- ZrTi2Ga (Cmcm, orthorhombic), temperature: 1200: PET-OMat thermal expansion anisotropy (α_max − α_min along the cell axes) from 300 K to 1200 K in MD with a universal potential 2.2 ppm/°C